First-principles data

TM run on Chevrel-phase Mo3Te4, nitrogen-for-tellurium substitution (3-fold site), substituted fraction x = 1/16 (remark: doubtful: it includes the strain energy of another functional's geometry) finished: substitution energy = 1.2 eV
r2SCAN+D3(BJ) run on Hf2TiSe3Te3 [P3m1, No. 156] finished: unit cell dimension a = 3.788 Å, c lattice constant = 19.47 Å
optPBE-vdW run on Ca3Ni2Zn2Sb4 [P-3m1], Hg substituting for Zn, 1 in 6 (remark: doubtful: it includes the strain energy of another functional's geometry) finished: substitution energy = 0.7 eV
TM run on ScHf2Si2 [P4/mbm], (100) surface, 3.5 Å film finished: average DOS within approximately ±0.2 eV of the Fermi level = 1.366 states/eV per atom
PBEsol run on Hf3Si2 [P4/mbm], (101) surface, 9.6 Å film finished: average DOS within approximately ±0.2 eV of the Fermi level = 0.809 states/eV per atom
LDA run on BaAuZnIn(11-20) [R3m, No. 160], t_film = 4.5 Å finished: average DOS within approximately ±0.2 eV of the Fermi level = 0.528 states/eV per atom
HSE06 run on chalcopyrite zinc tin phosphide, selenium-for-tin substitution, substituted fraction x = 1/10 finished: theoretical maximum bandgap in the neighbourhood of the Fermi energy = 1.228 eV, theoretical E_LUMO − E_HOMO = 1.228 eV [measured: undoped ZnSnP2 (I-42d): band gap = 1.66 eV]
HISS run on AgCu2AuSn2(0 1 0) [Cmcm, No. 63], t_film = 18.9 Å finished: average DOS within approximately ±0.2 eV of the Fermi level = 0.261 states/eV per atom
HSE06 run on MoNi2Si3(11-20) [R3m, No. 160], t_film = 7.5 Å finished: average DOS within approximately ±0.2 eV of the Fermi level = 0.434 states/eV per atom
SCAN run on BeHg2PbS4 [P-42m, No. 111] finished: CBM effective mass = 0.26 m₀
r2SCAN+rVV10 run on Ba2LaTaO6 [R-3, No. 148], lead-for-tantalum substitution, substituted fraction x = 1/4 finished: theoretical maximum bandgap in the neighbourhood of the Fermi energy = 3.010 eV, theoretical E_LUMO − E_HOMO = 0.000 eV
HSE06 run on Nb5Al3 [I4/mcm], (101) surface, 6.8 Å film finished: E_vac − EF = 4.3 eV
HSE06 run on CuBiSF2 [Cmcm], (110) surface, 7.3 Å film finished: CBM depth below vacuum = 2.9 eV
r2SCAN run on Ta2Nb4CN5 [C2/m, No. 12], neutral carbon-on-nitrogen antisite (next to 5 Nb and 1 Ta), 36 atoms per supercell finished: mean outward relaxation of the nearest neighbours around the defect = -0.008 Å, maximum host-atom displacement Δr_max = 0.014 Å
r2SCAN+SOC run on TaTi3Si2Ge2 [Pmm2, No. 25] finished: average DOS within approximately ±0.4 eV of the Fermi level = 0.515 states/eV per atom
HISS run on Na3AlAs2 [Ibam, No. 72], neutral aluminum vacancy defect, 48 atoms per supercell finished: cell spin magnetic moment = 3 μB, highest spin magnetic moment among all atomic sites = 0.377 μB
HSE06 run on Pt2CuZn [R-3m], (11-20) surface, 8.3 Å film (remark: doubtful: it includes the strain energy of another functional's geometry) finished: surface energy γ = 1.7 J/m^2
HSE06 run on Na2LiAu3 [P63/mmc, No. 194], silver-for-sodium substitution, substituted fraction x = 1/12 finished: average DOS within approximately ±0.4 eV of the Fermi level = 0.219 states/eV per atom
AM05 run on Mg3Si2 [P4/mbm, No. 127] finished: average DOS within approximately ±0.4 eV of the Fermi level = 0.292 states/eV per atom
MACE-MPA-0 (machine-learned potential) run on TaMo3 [P4/mmm], neutral Mo vacancy (site 3 of 4), 32-atom cell, Mo-rich finished: formation energy = 3.5 eV
LDA run on Y2RuCo [Fm-3m, No. 225] (remark: doubtful: it includes the strain energy of another functional's geometry) finished: heat of formation = -0.2 eV/atom
HSE06+D3(BJ) run on ZrTe3 [P21/m], sheet, 2 layers (remark: doubtful) finished: E_vac − EF = 4.9 eV
PET-MAD-S 1.6 (machine-learned potential) run on MgTi2C [R-3m, No. 166] finished: bulk modulus B0 = 99 GPa
PBEsol run on MgZn2Te3 [C2221], (110) surface, 17.7 Å film finished: surface energy γ = 0.4 J/m^2
r2SCAN run on InGa2AsSb2 [P3m1], neutral As-on-Sb antisite (next to 4 Ga), 24-atom cell finished: mean outward relaxation of the nearest neighbours around the defect = -0.120 Å, maximum host-atom displacement Δr_max = 0.124 Å
r2SCAN run on BaNi2Ge(10-10) [P63/mmc, No. 194], t_film = 3.6 Å finished: surface energy γ = 1.4 J/m^2
vdW-DF2 run on La2Cu3Al(10-10) [P63/mmc, No. 194], t_film = 4.8 Å finished: E_vac − EF = 1.9 eV
PBEsol run on Sr2Pd4Zn5 [Fmmm, No. 69], magnesium-for-zinc substitution (site 3 of 3), substituted fraction x = 1/15 finished: substitution energy = 0.3 eV
r2SCAN+D3(BJ)-ATM run on HgGeSb2 [I-42d], Si substituting for Ge, 1 in 10 finished: substitution energy = 0.1 eV
HISS run on Sr3Bi2O(1 1 0) [Cmcm, No. 63], t_film = 11.3 Å finished: theoretical bandgap = 0.0 eV
MACE-MPA-0 (machine-learned potential) run on Zr2MoGe2 [P4/mbm, No. 127] finished: heat of formation = -0.7 eV/atom
r2SCAN run on Nb2FeGa3(10-10) [P63/mmc, No. 194], t_film = 13.1 Å finished: average DOS within approximately ±0.2 eV of the Fermi level = 0.537 states/eV per atom, spin polarization near the Fermi level = -14.01 %, highest spin magnetic moment among all atomic sites = 2.135 μB